First-principles data

Na4InRh3O8 in R-3m by r2SCAN meta-GGA => electrons per atom (filled shells, O 2p) 5.0, band centre from the valence band top (filled shells, O 2p) -3.98 eV
YSc2MgIn4 in R-3m, no. 166 by r2SCAN meta-GGA => plasma frequency 3.89 eV, rms Fermi velocity 4.88 ×10⁵ m/s, resistivity times mean free path 16.9 ×10⁻¹⁶ Ω m², lowest plasma frequency 3.78 eV, highest plasma frequency 4.08 eV, resistivity times mean free path along best axis 15.2 ×10⁻¹⁶ Ω m²
MgZnTe2 in R3m, no. 160 by r2SCAN+rVV10 => electron density of states mass 0.15 m_e, effective density of conduction states at 300 K 1.5e+18 per cm³, distance to the next conduction band 1.61 eV, hole mass 0.65 m_e, hole density of states mass 1.7 m_e, effective density of valence states at 300 K 5.4e+19 per cm³
GdCuGa3 in I4mm, no. 107 by r2SCAN meta-GGA => calculated band gap 0.00 eV
Hf4AuPN2 in P-6m2, no. 187 by r2SCAN meta-GGA => reflectance (450 nm) 43 %, reflectance (550 nm) 57 %, reflectance (633 nm) 59 %, reflectance (650 nm) 59 %
LuTc2 Laves phase by r2SCAN meta-GGA => elastic constant (C11) 229 GPa, elastic constant (C12) 191 GPa, elastic constant (C13) 149 GPa, elastic constant (C33) 272 GPa, elastic constant (C44) 21.7 GPa
Cu3Au in P63/mmc by r2SCAN meta-GGA => plasma frequency 7.67 eV, rms Fermi velocity 9.71 ×10⁵ m/s, resistivity times mean free path 8.59 ×10⁻¹⁶ Ω m², lowest plasma frequency 7.22 eV, highest plasma frequency 8.50 eV, resistivity times mean free path along best axis 7.66 ×10⁻¹⁶ Ω m²
Bi4NiS7 in C2/m, no. 12 by r2SCAN meta-GGA => calculated band gap 1.07 eV